Computed values

crystal & symmetry & method & result \\
\hline
Ag2Sc2NpSe6 & C2/m & r2SCAN+rVV10 shifted to the HSE06 gap & refractive index at 589 nm (nearly perpendicular to the ab plane) 3.11; refractive index at 589 nm (along b) 3.44; refractive index at 589 nm (at 5° from a) 3.58 \\
yttrium hydroxide (Y(OH)$_3$) & R-3 & r2SCAN shifted to the HSE06 gap & onset of direct absorption at 1 per μm 6.92 eV; calculated onset above band gap 0.21 eV; onset of direct absorption at 10 per μm 7.80 eV; direct absorption at 589 nm 0.00 per μm; efficiency of an ideal solar cell 0.5 μm thick by direct absorption 0.0 % \\